First-principles data

At the PBEsol level, AuCuGa2TeSe3 in Cm, #8 shows a bulk modulus B0 of 64 GPa.
According to optB88-vdW, Cs2SiS3 in C2/m, #12 has a heat of formation of -1.36 eV/atom.
According to HSE06, MgPt2In in I4/mmm, #139 has a calculated band gap of 0.00 eV.
At the CHGNet 0.3.0 (machine-learned potential) level, YGaCO in R-3m shows an atomic volume of 14.1 Å³/atom.
At the SOGGA level, Ni4Mg3In5 in P-43m shows an atomic volume of 18.7 Å³/atom.
At the PET-OMat-S (machine-learned potential) level, K2NaIBr2 in Immm, #71 shows a heat of formation of -1.69 eV/atom.
At the G0W0+BSE level, ordered Sn0.75Ge0.25O2 in P-4m2, #115 (under biaxial strain of -1% in the (110) plane) shows a BSE refractive index at 589 nm of 1.953.
At the PBEsol level, InGa3P3Sb in R3m (remark: without LO-TO splitting) shows a maximum zone-center phonon frequency (no LO-TO splitting) of 358 cm-1.
According to r2SCAN, AuHg2GaS4 in I-42m, #121 has an atomic volume of 23.5 Å³/atom.
According to PBEsol, La3YNi4 in Cm has a speed of sound (longitudinal, polycrystalline) of 3.565 km/s, a polycrystalline transverse sound velocity of 1.611 km/s and a Debye temperature (elastic) of 196.0 K.
At the MACE-MPA-0 (machine-learned potential) level, AuZn2Al6 in P-62m, #189 (remark: without LO-TO splitting) shows a maximum zone-center phonon frequency (no LO-TO splitting) of 268 cm-1.
At the PBEsol level, ordered MgScMo0.5W0.5O4 in C2/m, #12 (remark: not the ground state) shows a bulk modulus B0 of 169 GPa.
At the optB88-vdW level, LaLuV2O8 in I-4m2, #119 (remark: doubtful: it includes the strain energy of another functional's geometry) shows a mixing energy relative to LaVO4 and LuVO4 in the I41/amd structure of 28.48 meV per atom.
At the r²SCAN+SOC level, Al3ZnIn2 in P4/mmm shows an atomic volume of 19.2 Å³/atom.
According to PBEsol, Sr6SnSiO2 in Fm-3m has a bulk modulus B0 of 51 GPa.
At the optPBE-vdW level, Cd2Sn2AsBiSb2 in C2, #5 shows a calculated band gap of 0.00 eV.
According to r2SCAN, AlBN2 in R3m (at 20 GPa) has a lowest zone-center optical phonon frequency (negative if imaginary) of 154.3 cm-1, an orientation-averaged phonon thermal conductivity at 300 K of 99.57 W m-1 K-1, a basal-plane (⊥ c) lattice thermal conductivity at T = 300 K of 115.6 W m-1 K-1 and a directionally averaged lattice thermal conductivity at 300 K without isotope scattering of 102.6 W m-1 K-1.
At the PBEsol level, NbOsAs in F-43m, #216 shows a bulk modulus B0 of 212 GPa.
According to PET-OMat-S (machine-learned potential), RbMgBiBr6 in P312 has an atomic volume of 39.3 Å³/atom.
At the optB88-vdW level, GaInNAs in Pmn21, #31 (-3% (001) biaxial strain, out-of-plane dimension fixed) shows a calculated band gap of 0.00 eV.
According to rVV10, In6Te3SeS2 in P1, #1 has an effective mass of electrons of 0.18 mₑ.
According to BEEF-vdW, ZnAl3 in P-6m2, #187 has an atomic volume of 16.3 Å³/atom.
According to AM05, magnesium orthogermanate in I-42m, #121 has a bulk modulus B0 of 71 GPa. Measurements on Mg2GeO4 (olivine, Pnma) find a bulk modulus of 120 GPa (single crystal, 298 K, adiabatic).
At the HSE06 level, LaRuSn in P4/nmm shows a bulk modulus B0 of 72 GPa.
At the PET-OMAD-S (machine-learned potential) level, CdWN2 in P63/mmc, #194 shows a G_VRH of 81.57 GPa, an aggregate Young's modulus Y (VRH) of 217.7 GPa, an elastic tensor component C11 of 463.8 GPa, an elastic tensor component C12 of 161.6 GPa, an elastic tensor component C13 of 102.0 GPa and an elastic tensor component C33 of 350.0 GPa.
According to HSE06, Mg6SeTe5 in R3, #146 (+3% (10-10) biaxial strain, out-of-plane dimension fixed) has a lowest zone-center optical phonon frequency (negative if imaginary) of 47.03 cm-1.
At the PBEsol level, IrRh4Al5 in P4/m, #83 shows a bulk modulus B0 of 219 GPa.
At the r2SCAN level, Ag2HgSnS4 in I-42m, #121 (uniaxial strain ∥ [001]: +0.5%) shows a length of lattice vector a of 5.743 Å, a c of 12.00 Å, a mass per unit volume of 5.565 g/cm^3, an average distance from each atom to its closest neighbor of 2.476 Å, a minimum first-shell distance around Ag of 2.547 Å and a largest Ag–ligand distance in the first coordination shell of 2.547 Å. Experiment gives unstrained Ag2HgSnS4 (orthorhombic) a density of 5.774 g/cm³ (calculated from lattice parameters, X-ray).
According to r2SCAN, K6O2S in P-31m, #162 (pressure: 1.5 GPa) (remark: without LO-TO splitting) has a maximum zone-center phonon frequency (no LO-TO splitting) of 324 cm-1.
At the WC level, Ca3NiAl3Si2 in P-62m, #189 (remark: doubtful: it includes the strain energy of another functional's geometry) shows a heat of formation of -0.48 eV/atom.
According to PBEsol, CaCuTeF in P4/nmm, #129 (under biaxial strain of -1.5% in the (001) plane) has a strain energy Es of 2.810 meV per atom and a direction-averaged in-plane stress σip (positive for tension) of -1.539 GPa.
According to PBEsol, Eu4CdSTe4 in R3m, #160 has a heat of formation of -1.48 eV/atom.